MgGeP2 (space group I-42d) / r2SCAN+rVV10 / calculated max. energy gap near EF: 1.683 eV / calculated HOMO-LUMO energy gap ΔEHL: 1.683 eV [experiment: MgGeP2 (sphalerite, F-43m): band gap = 2.0 eV]
Al5B20C2N23 (space group P1), far pair / LDA (remark: doubtful: the moment doesn't fit the electron count, so bands are partly filled on this k-mesh) / calculated max. energy gap near EF: 2.894 eV / calculated HOMO-LUMO energy gap ΔEHL: 0.000 eV
GeTe2 (space group I-4) / HSE06 / calculated max. energy gap near EF: 0.216 eV / calculated HOMO-LUMO energy gap ΔEHL: 0.216 eV [experiment: GeTe2 (phase not stated): optical gap = 0.84 eV (film, annealed at 80 °C, partly crystallised, Tauc plot)]
GeO5Sn3 (space group P2_1), neutral V_Sn (site 3 of 3), 36-atom simulation cell / HSE06 / calculated max. energy gap near EF: 2.330 eV / calculated HOMO-LUMO energy gap ΔEHL: 2.330 eV
ReS4W, isolated sheet / HISS+SOC (remark: doubtful) / calculated max. energy gap near EF: 0.750 eV
SnS2 (space group R-3m), Cr substituting for Sn (site 1 of 2), 1 in 12 / HSE06 / calculated max. energy gap near EF: 1.290 eV / calculated HOMO-LUMO energy gap ΔEHL: 0.225 eV / total spin magnetic moment of the cell: 2 μ_B / maximum atom-resolved spin moment: 3.008 μ_B [experiment: SnS2 (P-3m1): band gap = 2.1 eV (n-type)]
Ge7Si9 (space group Cm) / vdW-DF-cx / calculated max. energy gap near EF: 0.436 eV / calculated HOMO-LUMO energy gap ΔEHL: 0.436 eV
Pb5SnS6 (space group C2/m) / DD-RSH-CAM / calculated max. energy gap near EF: 0.453 eV / calculated HOMO-LUMO energy gap ΔEHL: 0.453 eV
FOSc (space group P4_12_12), Cl_O, 12.5% Cl substitution / DD-r2SCANH / calculated max. energy gap near EF: 5.652 eV / calculated HOMO-LUMO energy gap ΔEHL: 1.790 eV / total spin magnetic moment of the cell: 1 μ_B / maximum atom-resolved spin moment: 0.508 μ_B
YZnPS, sheet / HSE06 / calculated max. energy gap near EF: 1.930 eV / calculated HOMO-LUMO energy gap ΔEHL: 1.930 eV
AlGaN4Zn3 (space group Cc), Ge_Al, 25% Ge substitution / HSE06 / calculated max. energy gap near EF: 1.673 eV / calculated HOMO-LUMO energy gap ΔEHL: 0.000 eV
Pb5STe4 (space group C2/m) / r²SCAN / calculated max. energy gap near EF: 0.934 eV / calculated HOMO-LUMO energy gap ΔEHL: 0.934 eV
Ga4O7Sr (space group Pmn2_1) / HSE06 / calculated max. energy gap near EF: 4.498 eV / calculated HOMO-LUMO energy gap ΔEHL: 4.498 eV
Br3CuK2 (space group Pnma), Se_Br (site 1 of 3), sublattice concentration 1/24 / CAM-B3LYP (remark: doubtful) / calculated max. energy gap near EF: 4.510 eV / calculated HOMO-LUMO energy gap ΔEHL: 4.510 eV
Sb2Se2Te (space group R-3m), Si_Te, sublattice concentration 1/7 / HSE06+D3(BJ) (remark: doubtful: the k-mesh, or the interpolation on it, may be too coarse) / calculated max. energy gap near EF: 0.457 eV
GeIn2MnO6 (space group R3), Cu_Mn, sublattice concentration 1/4 / HSE06 (remark: doubtful) / calculated max. energy gap near EF: 1.089 eV